DFT results

WSnTeSe3 (#12) / DFT-r2SCAN (remark: doubtful: the cell and its end members may not have kept one structure) / energy relative to the composition-weighted average of WSnTe4 and WSnSe4 in their Imma forms: 0.591 meV per atom